{"compound": "a-In-Ga-O (cation ratio In:Ga = 2:1)", "system": "O atom (bonded to 2 In and 1 Ga; 2.89 Å from the defect) at an O vacancy (charge 0; the missing O was bonded to 2 In and 1 Ga; nearest metals Ga at 1.6 Å, In at 2.0 Å, In at 2.6 Å, In at 3.1 Å and In at 3.4 Å)", "method": "LAK on r2SCAN geometries", "remark": "such values missed their lab check; a learned potential made the glass", "oxygen-17 quadrupolar coupling C_Q [MHz]": 5.65}
{"compound": "TaB2", "space_group": "P6/mmm", "system": "Sb migration by the vacancy mechanism, on Ta's site, paired with a vacancy of Ta", "method": "r2SCAN meta-GGA", "net Bader charge of the Sb atom in the transition state [e]": 0.75, "magnetic moment of Sb at the transition state [Bohr magnetons]": 0, "V_rel (saddle point) [Å³]": 10.5, "minimum Sb-B distance at the transition state [Å]": 2.28, "minimum Sb-Ta distance at the transition state [Å]": 2.54}
{"compound": "diffusion of the Si vacancy along the coincidence interface of tetragonal MoSi2(110) with N-terminated TiN(111)", "system": "matched at 4:9 surface cells, rotated by 0.1°, TiN strained by 0.9% and 0.6%", "method": "RPBE", "remark": "the same calculation in r2SCAN missed its lab check; an idealized interface", "segregation energy relative to the same defect in bulk MoSi₂ (negative = favourable) [eV]": -1.12}
{"compound": "amorphous Ga-Zn oxide (Ga:Zn = 1:5)", "system": "Zn atom (bonded to 4 O; 2.88 Å from the defect) at an O vacancy holding one H (charge -1; as H on metal; the missing O was bonded to 1 Ga and 2 Zn; nearest metals Ga at 1.5 Å, Zn at 1.5 Å, Zn at 1.9 Å, Zn at 3.1 Å and Zn at 3.2 Å)", "method": "r2SCAN meta-GGA", "remark": "not checked against measurements; a learned potential made the glass; it may ionize in a larger cell; metals trap two of the electrons, and in HSE06 such forms are almost never as stable as charge +1; without the cell's charged background, about 0.2 eV higher per unit of positive charge; with the core hole its sign may differ", "initial-state zinc 1s core-electron binding energy minus its mean value in the film without defects [eV]": 0.15, "initial-state Zn 1s core-level binding energy shift relative to the same atom in the defect-free structure [eV]": 0.02}
{"compound": "CH₃O on EtCp-precovered Rh(211) (1.7 EtCp/nm²)", "system": "surface cell area 1.78 nm²", "method": "optB88-vdW//rev-vdW-DF2", "remark": "the same calculation in rev-vdW-DF2 missed its lab check on clean surfaces", "energy of formation from CH₄(g), H₂O(g) and H₂(g) [eV]": 0.30}
{"compound": "3C-SiC", "space_group": "F-43m", "system": "Cr on C's site, charge +1, 3 unpaired electrons, Cr relaxed off the site, like an interstitial beside a vacancy", "method": "HSE06 (partly with r2SCAN force constants) + T-matrix", "remark": "not checked against measurements; the defect's scattering is probably a little low; a charged defect's resonance can depend on the cell's size; leaves out scattering by the defect's spin or reorientation", "lowest resonance frequency of phonon scattering from scattering phase shifts, sharp and broad resonances alike [THz]": 4.3}
{"compound": "a Ga dangling bond (backed by three N) near the interface of SiO2 on GaN(1-100)", "system": "0.7 Å into the GaN from interface 2, total charge 0, reaction: Ga• + H2O → Ga-OH + H", "method": "RPBE", "remark": "one path at one site in one model; not checked against measurements", "EFS − E(DB⁰) − E(H₂O, gas) [eV]": 2.14}
{"compound": "the gas-phase addition WOCl4 + HCOOH → W(HCOO)(OH)Cl4", "method": "ωB97X-D3(BJ)", "r_H–O (broken bond, product geometry) [Å]": 6.40, "MBO(H···O) for the cleaved bond in the product": 0.00, "distance between the newly bonded W and O atoms in the product [Å]": 1.86, "Mayer's bond order for the new tungsten-oxygen bond in the reaction product": 1.18, "distance between the newly bonded H and O atoms in the product [Å]": 0.97, "Mayer's bond order for the new hydrogen-oxygen bond in the reaction product": 0.91}